Computed values

r2SCAN+U gives CaNiAs2O7 [P-1] an enthalpy of formation of -1.83 eV atom⁻¹.
r²SCAN predicts that Mg3Ir2P2 [C2/m] has an enthalpy of formation of -0.47 eV atom⁻¹.